Calculated properties

hafnium nickel germanide HfNiGe in Pnma, #62 | PBEsol | volume per atom: 15 Å³/atom
Sr4BiTe2Br in I4/mmm, (100) surface, 6.6 Å film | PBEsol | surface energy: 0.3 J/m^2
lanthanum zinc silicide La₂ZnSi in P2₁/m, #11, (010) surface plane, 8.2 Å slab | PBEsol | surface energy: 1.1 J/m^2
yttrium scandium oxide Y₃ScO in R3̄m, #166, N dopant on an O site (NO), sublattice concentration 1/7 | r2SCAN+rVV10 | electronic density of states near the Fermi level (within about 0.4 eV): 1.175 states/eV per atom
Y₃AgZn₂ intermetallic in P4/mmm, #123, (101) surface plane, 13.4 Å slab | HSE06 | electronic density of states near the Fermi level (within about 0.2 eV): 0.674 states/eV per atom
YScCu₂Ga₂ intermetallic in P3̄m1, #164 | r2SCAN+D3(BJ)-ATM | electronic density of states near the Fermi level (within about 0.2 eV): 0.384 states/eV per atom
barium zinc silicide BaZn₂Si₂ in I4/mmm, #139 | PET-OMAD-S (machine-learned potential) | E_f: -0.3 eV/atom
Al₂InP₂As in P6₃mc, #186, (101̄0) surface plane, 6.9 Å slab | PET-OMat-S (machine-learned potential) | surface energy: 0.5 J/m^2
hexagonal MoSi₂, vanadium dopant on a Si site, sublattice concentration 1/18 | r2SCAN | ΔE_sub: 1.2 eV
NbRh3 in Pm-3m, (111) surface, 4.4 Å film | HSE06 (remark: doubtful: it includes the strain energy of another functional's geometry) | surface energy: 2.5 J/m^2
MgBaPF in P4/nmm, #129, neutral vacancy on the Mg sublattice (VMg), 64-atom host supercell | B3PW91 | computed largest gap near E_F: 2.001 eV | net μ_spin per cell: 2 μ_B | largest atomic spin magnetic moment: 0.159 μ_B
Pd₃AuZn₄ intermetallic in P4/mmm, #123, (110) surface plane, 6.1 Å slab | PBEsol | WF: 4.7 eV
IrRuMo₄WTa in Pmm2, #25 | PBEsol | E_f: -0.1 eV/atom
zinc bismuth fluoride ZnBi₂F₁₂ in P1̄, #2, 2D sheet, 1-layer slab | r2SCAN+D3(BJ)+SOC | electron affinity χ: 7.8 eV
MnPtCu₂ intermetallic in I4/mmm, #139, (100) surface plane, 5.5 Å slab | PBEsol | surface energy: 2.1 J/m^2
ScNi2Si in P63/mmc, neutral Si interstitial, 32-atom cell, from the pure elements | r2SCAN | formation enthalpy: 0.0 eV
RhPt₃ intermetallic in I4/mmm, #139 | PBEsol | E_f: 0.0 eV/atom
lithium manganese tin selenide Li₂MnSnSe₄ in I4̄, #82, neutral vacancy on the Se sublattice (VSe), 32-atom host supercell | PBEsol+DMFT | largest screened d-shell local moment in the paramagnetic phase: 4.822 μ_B | maximum instantaneous local moment of a d shell: 4.841 μ_B
zirconium vanadium boride ZrV₂B₂ in I4/mmm, #139, Mo dopant on a vanadium site (Mo_V), sublattice concentration 1/10 | r2SCAN | cell length a: 3.430 Å | c-axis length: 9.990 Å | avg. dopant–NN distance (8 neighbors): 2.419 Å | per-atom volume change ΔV/V_0: 1.005 %
zirconium aluminum chromium oxide Zr₆AlCrO₂ in Amm2, #38 | PBEsol | computed band gap: 0.0 eV
Co2B in I4/mcm, Ir substituting for Co, 1 in 16 | BEEF-vdW | electronic density of states near the Fermi level (within about 0.4 eV): 0.990 states/eV per atom | spin polarization around the Fermi energy: -47.71 % | net μ_spin per cell: 14.43 μ_B | largest atomic spin magnetic moment: 1.201 μ_B
RbICl in P1̄, #2, Ca dopant on a Rb site (CaRb), sublattice concentration 1/10 | HSE06 (remark: doubtful) | computed largest gap near E_F: 1.569 eV
BiSbWO6 in Cm | HSE06 (remark: doubtful: it includes the strain energy of another functional's geometry) | E_mix (ref. Bi₂WO₆ and Sb₂WO₆, both C2/m): 10.24 meV per atom
Ca3Rh8In in R3m, Pt substituting for Rh (site 2 of 4), 1 in 32 | r2SCAN+SOC | electronic density of states near the Fermi level (within about 0.4 eV): 0.920 states/eV per atom